DFT results

GFN1-xTB (tight binding) predicts that Al3Ga5P4As4 [P-1] (remark: doubtful: it includes the strain energy of another functional's geometry) has an energy of mixing from Al2PAs and Ga2PAs in the C2/m structure of -42.49 meV/atom.